Simulation summary

Formula  Symmetry  System  Theory  Result
dinickel silicide (Ni2Si)  Pnma, orthorhombic  C in an interstitial position, lowest-energy site, C coordinated by 2 Si and 4 Ni  r2SCAN  d_min(C-Si) 1.82 Å; d_min(C-Ni) 1.91 Å; distance between the C atom and the closest Si site of the perfect lattice 1.61 Å
C incorporated interstitially at a (011) twin boundary (TB) in MnP-type NiSi  -  3.01 solutes per nm² of boundary  r2SCAN  minimum C–Si separation 1.85 Å; minimum C–Ni separation 1.94 Å; net Bader charge of the C solute atom -2.12 e; normal expansion relative to the clean grain boundary 0.31 Å